Calculated properties

Mg₉LaY₂ in R-3m by HSEsol → near-Fermi-level density of states (DOS, window half-width ≈ 0.4 eV) 0.694 states/eV per atom
Li₄IrO₅ in I4/m, point defect F_O (next to 1 Ir and 5 Li), 20% F doping by r²SCAN+D3(BJ)-ATM (remark: doubtful: the average over energy may be far from the value at the Fermi level itself, and can even change the other way) → near-Fermi-level density of states (DOS, window half-width ≈ 0.4 eV) 0.465 states/eV per atom
FeCo11Ni3Cu3 in P3, far pair by HISS (remark: doubtful: the run may have ended in a false, metastable or unconverged electronic or spin state) → near-Fermi-level density of states (DOS, window half-width ≈ 0.4 eV) 0.261 states/eV per atom, spin polarization near the Fermi level -22.91 %, net spin magnetic moment per cell 53.52 Bohr magnetons, largest single-site spin moment (m_max) 3.352 Bohr magnetons
Pt₆Ga₈Si in R-3, neutral point defect V_Ga (11-fold site), simulation box of 30 atoms by r²SCAN+SOC → near-Fermi-level density of states (DOS, window half-width ≈ 0.4 eV) 0.225 states/eV per atom
HfTiZnN in Cmcm by optB86b-vdW → near-Fermi-level density of states (DOS, window half-width ≈ 0.4 eV) 0.449 states/eV per atom
Zr₄GaGe₇ in C2 by HSE06 → near-Fermi-level density of states (DOS, window half-width ≈ 0.4 eV) 0.196 states/eV per atom
Pt2Te3 in R-3m, Pd substituting for Pt (next to 6 Te), 1 in 16 by N12 → near-Fermi-level density of states (DOS, window half-width ≈ 0.4 eV) 0.388 states/eV per atom
WPt6Ni in P4/mmm, Al substituting for Pt (next to 8 Pt and 4 W), 1 in 24 by HISS (remark: doubtful: the cell isn't fully relaxed) → near-Fermi-level density of states (DOS, window half-width ≈ 0.4 eV) 0.347 states/eV per atom, spin polarization near the Fermi level -22.93 %, net spin magnetic moment per cell 4.454 Bohr magnetons, largest single-site spin moment (m_max) 0.995 Bohr magnetons